Crystal; Space group; Case; Method; Remark; Result
Ga2PSb; P1; neutral Ga vacancy (site 3 of 4), 32-atom cell, from the pure elements; LDA; doubtful: it includes the strain energy of another functional's geometry; formation energy 2.27 eV
AlInGe₂O₇; Imma; -; GGA-PBEsol; -; volume 9.9 Å³ per atom
La₂ScZn; P4mm; -; GGA-PBEsol; -; volume 26.0 Å³ per atom
shcherbinaite (V₂O₅); -; Te on the vanadium site, substitution level 1/8; r²SCAN; doubtful; maximum site-projected spin moment 0.408 Bohr magnetons
(112̄0)-oriented LaFeSi₂ surface; R3̄m; 3.9 Å thin film; MACE-MPA-0 (machine-learned potential); -; surface formation energy 1.31 J m⁻²
CrCl₂I; Cmcm; -; optPBE-vdW; not the ground state; net magnetization 0.75 Bohr magnetons per atom
Fe₆Co₂Pd₃Ni; P4mm; -; MACE-MPA-0 (machine-learned potential); -; bulk elastic modulus 166 GPa
TiCu₂Al; Fm3̄m; vanadium on the Ti site, dopant: V, 25%; SCAN; doubtful; M_tot per cell 2.506 Bohr magnetons